crystal & case & method & remark & harmonic vibrational frequency (intensity-weighted average) [cm⁻¹] \\
\hline
α-cristobalite SiO2(101) with 4.9 single silanols per nm² & band of the O-H stretch of weakly hydrogen-bonded OH bonded to Si (2 modes per cell) at the reacting site after the step O-HfCl3* + O → O-HfOCl2* + Cl (earlier: HfCl4 binds at O-H and loses Cl as HCl), 1.6 nm² cell & rev-vdW-DF2 & such values missed their lab check in r2SCAN+rVV10; the product may have lower forms & 3621 \\